{"compound": "Zn₃STe₂", "space_group": "No. 21", "system": "+2.4% biaxial strain in the (001) plane", "method": "PBEsol", "longest Zn–X distance (X = first-shell neighbor) [Å]": 2.636, "perpendicular strain ε⊥ along the (001) normal [%]": -2.821}
{"compound": "Cu₃Zn₂Al₅", "space_group": "No. 8", "system": "+2.4% uniaxial strain along [001]", "method": "PBEsol", "remark": "doubtful", "longest Zn–X distance (X = first-shell neighbor) [Å]": 2.835}